With r2SCAN meta-GGA, we obtain for monoclinic BAl3N2As2 (Cm) an average B-site bond length (first coordination sphere) of 1.586 Å.